DFT results

gaseous Ru(PF3)4⁻ (doublet, anion of: tetrakis(trifluorophosphine)ruthenium) was studied in ωB97X-D3(BJ), where its zero-point vibrational energy equals 1.135 eV.

The recoil ejection of Cl from the surface of Cu(100), with half a layer of Cl in fourfold hollows (c(2×2)) (topmost Cl, bonded to 4 Cu atoms of the slab, initial velocity along the outward normal, 1.01 nm² supercell, T = 0 K) was studied in DFT (r2SCAN) (remark: this method missed its lab check on differences between elements' cohesive energies), where its energy cost of removing a neutral chlorine atom with all atomic positions fixed equals 3.43 eV.

The hafnium–oxygen complex (Hf_In–O_i) in ZnGaInO4 in #10 (ordered cation distribution, stable (not metastable) configuration for each charge state) was studied in hybrid DFT (HSE06) (remark: the supercell may bias an open shell's anisotropy; it may have changed its form; not checked against measurements), where its change in defect formation energy at +2% biaxial strain in the (001) plane for charge state +2, with the Fermi level at the VBM equals 242 meV.

Within r2SCAN+rVV10, wurtzite Ga0.75Sc0.25N containing 16.7 at.% boron relative to total cations (zero external stress, random alloy modelled by one Ga28Sc12B8N48 SQS) is found to have an effective coordination number of N of 3.1 and a d_mean(N), bond length of 1.834 Å.

Within r2SCAN+rVV10//rev-vdW-DF2, an adlayer of MoCp on Mo/Si-terminated tetragonal MoSi2(110) (A = 1.25 nm²) (remark: not checked against measurements; lies above a mixture of thinner and denser layers in rev-vdW-DF2) is found to have a mean formation energy per adsorbate at 1.6 per nm², against Mo(s), CH4(g) and H2(g) of 5.40 eV.

Within HSE06-D3(BJ)//r2SCAN+rVV10, the etch step HBr(g) → Br (on 1 Sn) + H (on 1 O) (HBr splitting its H-Br bond, starting over Sn and O) on clean rutile SnO2(110) surface (in-plane cell area of 1.29 nm²) (remark: sensitive to the slab's thickness) is found to have a computed HOMO–LUMO gap of the thin slab before the step, including surface states of 2.39 eV, a HOMO level of the slab before the etch step (E_vac = 0) of -8.66 eV, a vacuum-referenced lowest unoccupied eigenvalue of the slab prior to the step of -6.28 eV and a computed HOMO–LUMO gap of the thin slab with the reaction products adsorbed, including surface states of 2.25 eV.

charge-compensated Y/Sc co-doped polar orthorhombic HfO2 (Pca2_1) with Y on 3.12% and Sc on 3.12% of cation sites and vacancies on 1.56% of O sites (stress-free, single Hf30YScO63 special quasirandom structure, collective polarization reversal through the Pbcm intermediate with oxygen crossing the cation planes) was studied in HSE06 on r2SCAN+rVV10 geometries (remark: not checked against measurements), where its polarization switching barrier equals 194.1 meV per formula unit.

An O atom (bonded to 2 Ga and 1 Zn; 2.87 Å from the defect) at an O vacancy holding one H (charge +1; as H on metal; the missing O was bonded to 3 Ga; nearest metals Ga at 1.9 Å, Ga at 2.3 Å, Ga at 2.3 Å, Zn at 2.5 Å and Ga at 3.4 Å) in amorphous In-Ga-Zn oxide (In:Ga:Zn = 1:2:1) was studied in DFT (r2SCAN) (remark: not checked against measurements; a learned potential made the glass; without the cell's charged background, about 0.2 eV higher per unit of positive charge; with the core hole its sign may differ), where its initial-state O 1s core-level binding energy shift relative to the O average in the defect-free film equals -0.09 eV and its initial-state O 1s core-level binding energy shift relative to the same atom in the defect-free structure equals 0.13 eV.

SiF2N(CH3)2(a) → SiFN(CH3)2(a) + F(a) on NiSi(111)-Ni/Si was studied in RPBE//rev-vdW-DF2 (remark: not checked against measurements; the surface itself rearranges), where its reaction energy relative to isolated adsorbed species, without coadsorbate interactions equals -0.12 eV.

cation-anion co-doped ZrO2 (Ta on 3.12% of metal sites, N on 1.56% of anion sites) in the antipolar orthorhombic Pbca phase (zero external stress, random alloy modelled by one Zr31TaO63N SQS) was studied in DFT-PBEsol (remark: not checked against measurements), where its energy above the polar orthorhombic phase (Pca2_1) equals -9.9 meV per formula unit.

the F-43m SiGe host with indium incorporated at 3.7% of the silicon lattice positions (8.7×10²⁰ cm⁻³) (non-SOC calculation, ordered alloy host at its undoped r2SCAN lattice constants, periodic neutral impurity array) was studied in LAK on r2SCAN geometries (remark: the same calculation in HSE06 missed its lab check), where its computed dopant-induced band-gap change ΔE_g between host-derived band edges equals -0.225 eV.

the gas-phase dissociation Co(NMe2)2 → Co(NMe2) + NMe2 was studied in r2SCAN-D4//ωB97X-D3(BJ) (remark: not checked against measurements; a ground state's spin is unsure), where its energy required to break the bond at T = 0 K equals 2.91 eV.

an unsupported (001) nanosheet comprising 2 cationic layers of orthorhombic Pca21-Hf0.5Zr0.5O2 (c as the polar axis, Hf and Zr alternating plane by plane, 26 Å² slab cell with 1 × (F replacing O on its negative face plus F⁻ added on its positive face)) was studied in r2SCAN+rVV10 (remark: not checked against measurements), where its energy of the parent bulk crystal relative to the bulk monoclinic (P21/c) phase equals 39.3 meV per cation.

coherently strained W on Au(100) was studied in rev-vdW-DF2 (remark: the same calculation in r2SCAN+rVV10 missed its lab check on wetting; a stack has a lower form in a 2×2 cell), where its energy per atom to add ML 1, referenced to strain-free bulk metal (negative if wetting) equals 2.27 eV, its ΔE_f (ML 2) per atom vs. unstrained bulk metal equals -0.03 eV, its ΔE_f (ML 3) per atom vs. unstrained bulk metal equals 0.63 eV, its areal energy cost of depositing the first monolayer from the bulk metal (negative if favorable) equals 4.25 J/m², its binding energy per atom of the first monolayer relative to free atoms (positive = bound) equals 6.46 eV and its E_buried − E_overlayer per film atom, for the first monolayer under the top substrate layer equals -1.30 eV.

Hf-substituted anatase TiO2 (5 Hf on Ti sites per 8 formula units) (one quasirandom arrangement, vanishing stress tensor, sp. gr. P2, ideal anatase crystal axes labeled so that a ≤ b) was studied in DFT (LDA) (remark: not checked against measurements), where its lattice parameter a equals 3.872 Å, its unit cell parameter b equals 3.872 Å, its lattice constant c equals 10.148 Å, its volume per formula unit equals 38.03 Å3 and its maximum lattice angle deviation from 90° equals 0.2 deg.

An O atom (neighbours Ga at 1.90 Å (which has 4 O), Ga at 1.99 Å (4 O), In at 2.19 Å (5 O), In at 2.54 Å (5 O); 2.11 Å from the defect) at an O vacancy (charge +2; the missing O was bonded to 3 In; nearest metals In at 2.3 Å, In at 2.4 Å, In at 2.7 Å, Ga at 3.0 Å and Zn at 3.1 Å) in amorphous phase of In-Ga-Zn-O with 4:2:3 cation stoichiometry was studied in LAK on r2SCAN geometries (remark: such values missed their lab check; a learned potential made the glass; includes a lasting rearrangement of the glass; the sign means little, as η is near 1), where its oxygen-17 quadrupolar coupling C_Q equals -2.89 MHz and its EFG tensor asymmetry equals 0.76.